- Au3CuZr2 (P4mm, no. 99): DFT-LDA density of states within about 0.2 eV of the Fermi level 0.546 states/eV per atom